compound  space group  method  softest optical mode frequency at q = 0 (negative if unstable) [cm⁻¹]
rhombohedral NiSiO3  #148  PBEsol  200.9
tetragonal Mg2La2Pd  #139  HSEsol  51.70